r2SCAN gives barium platinum hydride (BaPtH4) (#15) a net moment of 0.0 μB per atom.

r2SCAN predicts that the Lu-Ni-In compound LuNiIn (#189) has a net moment of 0.0 μB per atom.

r2SCAN gives AuCdSi3As5 (#1) a net moment of 0.0 μB per atom.

PBEsol predicts that the V-Mn-Zn compound VMn2Zn (#225) has a net moment of 0.7 μB per atom.

r2SCAN gives cerium cobalt phosphide (Ce2Co5P3) (#99) a net moment of 0.1 μB per atom.

r2SCAN predicts that Na7AsTe2 (#139) has a net moment of 0.0 μB per atom.

r2SCAN gives Th2O2Se (P-3m1) a net moment of 0.0 μB per atom.

r2SCAN predicts that CuNi(TeO3)2 (#14) has a net moment of 0.0 μB per atom.

r2SCAN predicts that rock-salt EuSe (Fm-3m) has a net moment of 3.5 μB per atom. Experiment gives it a saturation moment per atom of 3.35 μB (0 K).

r2SCAN predicts that potassium gadolinium fluoride (KGdF4) (#123) has a net moment of 1.2 μB per atom.

r²SCAN+rVV10 predicts that protactinium titanium antimonide (Pa3TiSb5) (#193) has a net moment of 0.5 μB per atom.

r2SCAN gives lithium lanthanum antimonide (Li3LaSb2) (#164) a net moment of 0.0 μB per atom.

PBE predicts that yttrium rhodium germanide (YRhGe2) (#71) has a net moment of 0.0 μB per atom.

r2SCAN predicts that the Ti-Fe-Co compound Ti3FeCo2 (#123) has a net moment of 0.3 μB per atom.

r²SCAN+rVV10 predicts that the Li-Ag-In compound Li4Ag2In (#12) has a net moment of 0.0 μB per atom.

r²SCAN+U predicts that rubidium silver iron fluoride (RbAgFeF6) (#129) has a net moment of 0.0 μB per atom.

PBE gives rubidium copper sulfide (Rb3Cu8S6) (#12) a net moment of 0.0 μB per atom.

r2SCAN gives manganese carbide (Mn2C) (#162) a net moment of 1.8 μB per atom.

r2SCAN gives Na2GeTaO5F (Pc) a net moment of 0.0 μB per atom.

r²SCAN+U gives MnCl3 (R-3c) a net moment of 1.0 μB per atom.

HSE06 gives Li2IBr (P3m1) a net moment of 0.0 μB per atom.

r²SCAN+rVV10 gives Pb2Sb2Te5 (#164) a net moment of 0.0 μB per atom.

r2SCAN gives NaCaMgPt2 (Imm2) a net moment of 0.0 μB per atom.

r²SCAN0 predicts that lithium calcium magnesium fluoride (Li2CaMgF6) (#146) has a net moment of 0.0 μB per atom.